First-principles data

We ran PET-MAD-S 1.6 (machine-learned potential) on SrMg₂H₆ [P3̄1m, No. 162] and found that its bulk modulus is 40 GPa.
We ran r²SCAN on Cu2CdHfSe2Te2 [Fmm2] (-0.5% biaxial strain in the (001) plane) and found that its energy relative to the unstrained cell is 0.234 meV/atom and its mean in-plane stress, positive in tension is -0.277 GPa.
We ran r²SCAN on Fe2Co2PtNi [P4/mmm] and found that its lattice constant a is 2.857 Å, its lattice constant c is 8.874 Å, its density is 11.08 g/cm³ and its mean distance to the nearest neighbour is 2.452 Å.
We ran r²SCAN+SOC on Mg2YPd2 [I4/mmm] and found that its density of states within about 0.2 eV of the Fermi level is 0.480 states/eV per atom.
When Ba₂TaO₄ [I4/mmm, No. 139] (at 2 gigapascals) is calculated with LDA, the density of states within about 0.2 eV of the Fermi level is 0.283 states/eV per atom.
When LuScZnIn [I4/mmm] (-1.5% biaxial strain in the (110) plane) is calculated with r²SCAN (remark: without LO-TO splitting), the top optical phonon is 213 cm⁻¹.
We ran r²SCAN on TiAuGa₂ [P4/mmm, No. 123] and found that its density is 10.04 g/cm³, its mean distance to the nearest neighbour is 2.797 Å, its lattice constant a is 4.068 Å, its lattice constant c is 3.839 Å and its mean distance from the Ga site to its 12 nearest neighbours is 2.823 Å.
We ran vdW-DF3-opt1 on Zr₂MoMg [P4/mmm, No. 123] and found that its density of states within about 0.2 eV of the Fermi level is 0.970 states/eV per atom and its mean Fermi velocity is 3.180 10⁵ m/s.
We ran r²SCAN+rVV10 on TiCo₅ [Cmmm, No. 65] (remark: doubtful) and found that its density of states within about 0.4 eV of the Fermi level is 0.712 states/eV per atom, its spin polarisation near the Fermi level is -56.47 % and its largest spin moment on one atom is 1.777 μB.
When Y₂ZrNiCu₂Al₃ [Amm2, No. 38] is calculated with SevenNet-l3i5 (machine-learned potential), the volume is 18.0 Å³ per atom.
When HfTiCu4Al2 [P-6m2] is calculated with GGA-PBEsol, the bulk modulus is 145 GPa.
We ran optB88-vdW on RbPtO₆Cl [P312, No. 149] (-0.5% [0001] uniaxial strain) and found that its calculated smallest direct gap is 0.988 eV.